Computed values

DFT-HSE06 gives a Be atom occupying a Ca lattice site (Be_Ca) in alpha-CaF2 (remark: this charge state isn't settled) a nearest-neighbor Be-F distance (charge state +3) of 1.54 angstrom, a displacement of Be from the lattice site in charge state +3 of 0.86 angstrom, a nearest-neighbor Be-F distance (charge state +1) of 1.54 angstrom, a displacement of Be from the lattice site in charge state +1 of 0.92 angstrom, a nearest-neighbor Be-F distance (charge state 0) of 1.56 angstrom and a displacement of Be from the lattice site in charge state 0 of 1.04 angstrom.
LAK on r2SCAN geometries gives a Zn atom (bonded to 4 O; 3.28 Å from the defect) at interstitial H (charge -1; as H on metal; nearest metals Ga at 1.7 Å, In at 1.9 Å, Ga at 2.8 Å, Ga at 3.0 Å and Ga at 3.0 Å) in amorphous In-Ga-Zn oxide (In:Ga:Zn = 2:3:1) (remark: such values missed their lab check; a learned potential made the glass; usually not the lowest form at this charge; the sign means little, as η is near 1) a ⁶⁷Zn quadrupolar coupling constant C_Q of 20.3 MHz.
rev-vdW-DF2 on r2SCAN+rVV10 geometries gives one Ne atom in glassy ZnSnO3 (at one cell's bottleneck, in a ring of 4 Sn, 1 Zn and 5 O atoms, centred 1.63 Å from the nearest atom of the undisturbed glass, closest contact Ne to O 2.20 Å) (remark: not checked against measurements; a learned potential made the glass; the energy may include a settling of the glass; a lower site may be missing) an overall diffusion barrier along the optimal minimum-energy path (MEP) through the glass, referenced to the lowest-energy site of 1.40 eV.
DFT-PBEsol gives a supported Al cluster (5 atoms) on clean TiO2(110) in the rutile structure (adsorbed without reacting with the surface) (remark: the same calculation in r2SCAN+rVV10 missed its lab check; an atom lies within the surface; the lowest form lies wholly beneath the top layer; the two forms lie at unlike depths, so it's no preference of shape; depends on the slab's thickness) an E(heaped or upright) − E(flat-lying) of 3.48 eV.
DFT-PBEsol predicts that non-crystalline W60B15N25 (rapidly cooled from the liquid state) (remark: some light atoms bonded to each other; a learned potential made the glass) has a smallest distance between two boron atoms of 1.72 angstrom, a closest B···N contact of 1.43 angstrom, a closest B···W contact of 2.09 angstrom, a smallest distance between two nitrogen atoms of 2.36 angstrom, a closest N···W contact of 1.88 angstrom and a smallest distance between two tungsten atoms of 2.52 angstrom.
DFT-r2SCAN gives Mg at the Σ9 symmetric tilt grain boundary with [1-10] tilt axis and (114) habit plane in fcc Ir (area per solute atom of 1.25 nm²) (remark: not checked against measurements; the parted cell's thin grains changed as it relaxed) a surface segregation energy from a substitutional site in bulk Ir, solute left at its as-cleaved site (negative if bound) of -0.72 eV.
DFT-r2SCAN predicts that antipolar orthorhombic (Pbca) ZrO2 with Ho on 6.25% of the cation sites and compensating vacancies on 1.56% of the O sites (stress-free, one quasi-random Zr30Ho2O63 cell) (remark: not checked against measurements) has a smallest of the three pseudocubic lattice parameters of 5.062 angstrom, an intermediate pseudocubic lattice parameter of 5.126 angstrom and a largest of the three pseudocubic cell lengths of 5.281 angstrom.
LC-ωPBE-D3(BJ)/SMD//B3LYP-D4 predicts that the Si(C6H5)(OH)2-OSiH3 + HF Si-O bond-cleavage step in water, on a cluster model of a low-κ film or silane monolayer (with 3 extra explicit water molecules and 1 M etchant, via an associative route) (remark: this method missed its lab check) has an effective activation Gibbs energy at 25 °C (maximum rise above the lowest preceding minimum, reactants included) of 53.9 kJ/mol and a log10 of the reaction rate per bond in 1/s from the Eyring equation at 25 °C with 1 M etchant of 3.3.
DFT-PBEsol gives Pd on Pt's site at the 1/2⟨110⟩ 60° dislocation in Pt in Fm-3m (Burgers vector 1/2⟨110⟩, line along ⟨110⟩, glide plane (111), one defect per 8.3 Å of line) (remark: the same calculation in r2SCAN missed its lab check in other metals) an Eb to the dislocation, positive if attractive of 0.03 eV.
ωB97M-V//ωB97X-D3(BJ) gives the gas-phase abstraction Pt(CH3)3Cp + NH2 → Pt(CH2)(CH3)2Cp + NH3 (remark: this method missed its lab check on transition metals' reaction enthalpies) a ΔH of reaction at 298 K of -29.3 kJ/mol, a Gibbs free energy of the products relative to the reactants at 100 °C and 1 bar of -31.4 kJ/mol, a Gibbs free energy of the products relative to the reactants at 200 °C and 1 bar of -32.4 kJ/mol, a Gibbs free energy of the products relative to the reactants at 300 °C and 1 bar of -33.5 kJ/mol and a Gibbs free energy of the products relative to the reactants at 400 °C and 1 bar of -34.6 kJ/mol.
DFT-PBEsol gives sphalerite ZnSe a Se–Zn distance to the 4 nearest Zn neighbors of 2.44 angstrom and a stretching force constant between selenium and each of its 4 nearest zinc atoms of 4.1 eV/Å².
rev-vdW-DF2 gives Al(C2H5)3 adsorbed on Al/Sc-terminated Al3Sc(111) precovered with 2.5 (MeCp) per nm² (slab cell with a surface area of 2.03 nm²) (remark: this method missed its lab check on clean surfaces; the surface itself rearranges; may include a further rebuilding of the surface) a surface binding energy of the adsorbate, Eb (negative if bound) of -0.87 eV.
HISS predicts that N on O's site with added F near the interface of amorphous SiO2 on amorphous InGaZnO4 (model 2) (at a depth of 3.5 Å in amorphous InGaZnO4 from interface 1) (remark: one site in one model; a metastable level in HSE06; includes a wider rearrangement of the stack; an unsure charge correction; the same calculation in HSE06 missed its lab check) has a thermodynamic transition level ε(+6/+5) relative to the valence band maximum of amorphous InGaZnO4 of 1.94 eV.
rev-vdW-DF2//r2SCAN+rVV10 predicts that the reaction CBr4(g) → CBr3* + Br* (dissociative adsorption; CBr3 goes to the Ga atom and Br to the N atom) at two bonded surface atoms (bare Ga and bare N) on bare GaN(10-10) surface (in-plane supercell area 1.32 nm²) (remark: not checked against measurements) has an E_ads of the unreacted molecule (negative = bound) of -0.97 eV and an energy of the product relative to the separated reactants of -1.42 eV.
DFT-r2SCAN predicts that near-interfacial oxygen vacancy in the GeO2/Ge(110) system (site in the amorphous GeO2 film, 5.2 Å off interface 1, CN = 2 (Ge)) (remark: one site in one model; the same calculation in HSE06 missed its lab check) has a U_eff (q = +1) of -1.28 eV.
PBEsol ΔSCF on r2SCAN+rVV10 geometries gives a Zr atom (bonded to 4 Cl, and to F of the surface) of intact adsorbed ZrCl4 on amorphous SiO2 with 4.1 F per nm² (coverage 0.69 per nm²) (remark: not checked against measurements; one small patch, and a learned potential made the glass; the surface is metastable, as it has a lower form; less sure for a transition metal in a compound) a ΔEB(Zr 3d5/2) relative to Zr bound to 4 Cl in ZrCl4(g) of -0.71 eV.
HSE06 on r2SCAN+rVV10 geometries predicts that Zn/Zr co-substituted wurtzite AlN with cation-site fractions of 8.33% Zn and 8.33% Zr (uniform switching path through layered-hexagonal, (0001) film, ε_biax = +3%, one quasirandom Al40Zn4Zr4N48 cell) has a calculated band gap (at the transition state) of 3.00 eV.
r2SCAN+rVV10 gives a shorted capacitor of tetragonal (P4mm) PbTiO3 (001) between Co-ended CoAl(001) electrodes (16 cation planes thick, ending in TiO2 below and PbO above, CsCl-type CoAl strained to fit the film, abrupt single-domain model, polarized toward the top interface, planes counted from the interface that the polarization points away from) (remark: not checked against measurements) a layer-resolved density of states at EF for cation layer 1 of 0.12 per eV per cation, a layer-resolved density of states at EF for cation layer 2 of 0.015 per eV per cation, a layer-resolved density of states at EF for cation layer 3 of 0.0061 per eV per cation, a layer-resolved density of states at EF for cation layer 4 of 0.00045 per eV per cation, a layer-resolved density of states at EF for cation layer 5 of 0.00018 per eV per cation and a layer-resolved density of states at EF for cation layer 6 of 1.3e-05 per eV per cation.
DFT-r2SCAN predicts that a free-standing 1.83 nm thick (100) film of Al2Sc in Fd-3m (19 atomic layers, both faces Al-terminated, 300 K, current along the less conductive in-plane <110> axis) (remark: not checked against measurements) has a width-normalized ballistic conductance at ΔEF = -0.2 eV of 9.52 G₀/nm, a width-normalized ballistic conductance at ΔEF = -0.1 eV of 9.06 G₀/nm, a width-normalized ballistic conductance at ΔEF = +0.1 eV of 7.82 G₀/nm and a width-normalized ballistic conductance at ΔEF = +0.2 eV of 7.78 G₀/nm.
RPBE//rev-vdW-DF2 predicts that the reaction Ta(NH3)(Cp)* → Ta(Cp)* + NH3* on N-terminated ε-TaN(10-11) (remark: this method puts whole depositions too far uphill) has an energy change of the surface reaction, each species adsorbed on its own of -1.21 eV.
PBEsol (partly with r2SCAN force constants) + T-matrix and Boltzmann transport gives a Pd atom occupying a Zn lattice site (Pd_Zn) in B4 ZnO (defect charge +1, spin moment 3 μB, concentration 1·10²⁰ cm⁻³, neglecting scattering by free electrons and holes) (remark: the same calculation in r2SCAN missed its lab check on dopants that give free carriers; leaves out scattering by the defect's spin or reorientation) a mean rate of pure mass-difference scattering of phonons by defects at 1.5 THz of 0.56 ns⁻¹, a mean rate of pure mass-difference scattering of phonons by defects at 2 THz of 2.9 ns⁻¹, a mean rate of pure mass-difference scattering of phonons by defects at 3 THz of 16 ns⁻¹ and a mean rate of pure mass-difference scattering of phonons by defects at 4 THz of 11 ns⁻¹.
r2SCAN on HSE06 geometries predicts that H in an interstitial position next to a N atom occupying an O lattice site (H_i–N_O) in A-La2O3 (charge +1, spin 1/2, on the O site with 6 La at a mean 2.73 Å, about C1 symmetry, nucleus: N with 1 H at 1.03 Å and 6 La at 2.78 to 2.92 Å, part of the defect and with the most spin) (remark: this charge is never the stable one) has a quadrupolar coupling constant CQ for nitrogen-14 of -5.32 MHz and a ∫(ρ↑ − ρ↓) dV over the atom's Voronoi cell of 0.752 electrons.
HSE06 ΔSCF on r2SCAN+rVV10 geometries predicts that a surface Si atom (bonded to O and 3 N, and to O of the adsorbate; 2.0 Å below the adsorbate-free surface's top heavy atom) beside intact adsorbed butanal on amorphous Si2N2O surface bearing 1.7 NH2, 3.4 OH and 3.4 NH nm⁻² (coverage 0.85 × 10¹⁴ cm⁻²) (remark: its lab check passed, but had no case like this; one small patch, and a learned potential made the glass; the surface is metastable, as it has a lower form) has a Si 2p3/2 binding energy (referenced to the vacuum level of the adsorbate-free surface, calibrated to one measured line) of 107.36 eV and a Si 2p3/2 binding energy shift relative to the substrate peak of 0.66 eV.
PBEsol on r2SCAN geometries predicts that an Re atom occupying an Ni site in amorphous Ni50Zr50 (mean value over the sites sampled) (remark: the same calculation in r2SCAN missed its lab check; a learned potential made the glass; only 1 site gave a value; sites were chosen for an easy hop of the host's atom) has an activation energy of the vacancy hop relative to that of Ni itself (difference in barriers minus vacancy binding) of 0.29 eV.
DFT-HSE06 gives a Si vacancy near the interface of a ZrO2/SiO2 stack on Si(001) (Si region, 7.2 Å from its upper (001) boundary with SiO2 (interface no. 1), 4 Si in the site's first coordination shell) (remark: one site in one model; the defect moves or rebonds away from this site; not converged with the cell's size; this method missed its lab check) an E(-1/-2) − EV, with EV of Si of 0.94 eV, a separation of the Si conduction-band bottom from the -1/-2 charge-state transition level, E_CBM − ε of 0.19 eV, a thermodynamic transition level ε(-1/-2) relative to the valence band maximum of amorphous SiO2 of 4.92 eV, an Ec − E(-1/-2), amorphous SiO2 of 2.55 eV, a thermodynamic transition level ε(-1/-2) relative to the valence band maximum of amorphous ZrO2 of 4.05 eV and an Ec − E(-1/-2), amorphous ZrO2 of 1.02 eV.
harmonic transition-state theory on RPBE//rev-vdW-DF2 gives *SiFI2 → *SiI2 + *F on Mo5Si3(110) (Si-terminated) a log10 k_fwd (s⁻¹) at 200 °C of 9.7, a log10 k_fwd (s⁻¹) at 300 °C of 10.2, a log10 k_fwd (s⁻¹) at 400 °C of 10.5 and a log₁₀(k_−1/s⁻¹), reverse step, per site with θ = 1 for each reacting adsorbate, T = 300 °C of 6.0.
RPBE//rev-vdW-DF2 predicts that adsorbed SiH2I2 on a NiSi(111) surface terminated by nickel and silicon and already carrying 1.9 acetylacetonate ligands per square nanometer (1.54 nm² cell, acac: acetylacetonate) (remark: the same calculation in rev-vdW-DF2 missed its lab check on clean surfaces; an adsorbed state may be short-lived; the clean surface's cell may differ in width; it binds differently on the clean surface) has a change in adsorbate binding energy from the clean surface (positive = weakened, negative = strengthened) of 0.20 eV.
DFT-r2SCAN predicts that interstitial Br (Br_i) diffusion in tetragonal GeO2 (path: the lowest for long-range travel, charge -1) (remark: a rival form or path lies close; not checked against measurements) has a lowest eigenvalue of the saddle-point elastic dipole tensor relative to the orientation-averaged ground state (positive for lattice expansion) of -13.5 eV, an intermediate principal value of the saddle-point elastic dipole tensor relative to the orientation-averaged ground state (positive = expansive) of 2.9 eV and a highest principal value of the activation elastic dipole tensor (saddle point minus orientation-averaged ground state, positive for expansion) of 6.3 eV.
rev-vdW-DF2 predicts that an ordered monolayer of the carboxylic acid C12H25NO2 (R-COOH → RCOO* + ½ H2, R = 11-aminoundecyl) on bare (0001)-oriented ruthenium surface (1-molecule cell, 5.29 molecules/nm²) (remark: this kind of calculation missed its lab check; such tilts were far too large) has an inclination of the molecular tails to the surface normal of 5 deg.
ωB97M-V//r2SCAN+rVV10 predicts that the reaction O-H* + TaCl5 → O-TaCl4* + HCl (first ligand exchange) on amorphous HfO2 with 6.7 OH per nm² (1.19 nm² cell) (remark: r2SCAN+rVV10 missed its lab check on barriers; a higher saddle may lie on the way; one patch of a glass that a learned potential made; the saddle covers only a later part of the step; the saddle may be that of another motion) has an E_act, greatest rise from an energy minimum to a first-order saddle point of 0.69 eV, an energy of the transition state above the separated reactants of -1.83 eV and an overall reaction barrier, maximum energy rise from any state to a subsequent state, including product desorption of 0.69 eV.
r2SCAN+rVV10 gives planar-constrained hexagonal h-Al0.67Sc0.33N with 2.08% of the cations replaced by Zn and 2.08% by Si (fully relaxed, single Al30Sc16SiZnN48 SQS) (remark: the same calculation in HSE06 missed its lab check) a calculated band gap (counting any defect levels) of 2.07 eV.
r2SCAN with semicore states predicts that an O atom (bonded to 2 Ga and 1 Zn at 1.81 to 2.01 Å) in amorphous In-Ga-Zn-O (In:Ga:Zn = 1:2:1) (undefected host, quenched structure no. 6) (remark: such values missed their lab check; a learned potential made the glass) has an electric quadrupole coupling constant C_Q of the O-17 nucleus of 5.25 MHz.